When the reaction Hf(NO3)4 → Hf(NO3)3* + NO3* at a full inhibitor layer of (dimethylamino)trimethylsilane (bound by SiMe3(NMe2) + H* → SiC3H9* + C2H7N; 2.5 per nm²) on amorphous HfO2 with 6.7 OH per nm² (1.19 nm² cell) is calculated with rev-vdW-DF2//r²SCAN+rVV10 (remark: not checked against measurements; one patch of a glass that a learned potential made), the reaction energy (from the separated reactants to the adsorbed products) is -0.41 eV.